DFT results

rev-vdW-DF2 gives splitting of chemisorbed SiH2Br into adsorbed SiH2 and a bromine adatom on Si-terminated Mo3Si(110) a Si-Br separation at the saddle point for the dissociating bond of 2.65 Å, an abs(ν_imag) at the TS, rigid slab of 29 cm^-1, a net Bader charge on the adsorbate in the activated complex of -0.51 e and a zero-point energy correction to the forward activation energy of -0.01 eV. rev-vdW-DF2 predicts that the SiBr(a) → Br(a) + Si(a) dissociation step on the Si-terminated (112) facet of tetragonal MoSi2 has a Si-Br separation at the saddle point for the dissociating bond of 2.42 Å, an abs(ν_imag) at the TS, rigid slab of 51 cm^-1, a net Bader charge on the adsorbate in the activated complex of -0.21 e and a zero-point energy correction to the forward activation energy of 0.00 eV.